Simulation summary

formula; symmetry; system; theory; remark; result
ReMoS₄; -; V_Mo⁰ center (site 1 of 2) in a sheet, 36-atom cell, from the pure elements; DFT (PBEsol); doubtful: a missing or small moment may come from starting with too little spin, or none; E_form 4.7 eV
Al₃GaFe₄; Pmmm, No. 47; -; SOGGA; -; "mean density of states in a window of roughly ±0.4 eV centred on E_F 1.104 states/eV per atom; DOS spin polarization near E_F -58.62 %; largest on-site spin moment 0.993 Bohr magnetons"
Ti5Ta; P-62m; -; DFT (PBEsol); without LO-TO splitting; top zone-centre optical mode 274 cm-1
Al₂GaP₂As; Cm, No. 8; V_P⁰ center (next to 2 Al and 2 Ga), 36-atom cell; DD-RSH-CAM; doubtful; "net magnetic moment of the simulation cell (spin only) 0.000 Bohr magnetons; largest on-site spin moment 0.000 Bohr magnetons"
V₂CaO₅; Pmmn, No. 59; -; SOGGA; -; "computed largest spacing between adjacent energy levels near the Fermi level 2.455 eV; computed HOMO-LUMO gap 0.425 eV"
Mg2Si; Pnma; Ge substituting for Si, 1 in 16; vdW-DF2; -; mean density of states in a window of roughly ±0.4 eV centred on E_F 0.214 states/eV per atom
PtSnSe₄; P3̄m1, No. 164; Sn_Se⁰ center (site 1 of 4), 48-atom cell, from the pure elements; HSE06+D3(BJ); doubtful: it includes the strain energy of another functional's geometry; E_form 0.4 eV
LaSeO₃F; P2₁/m, No. 11; -; TASK; -; electron band mass 3.78 m_e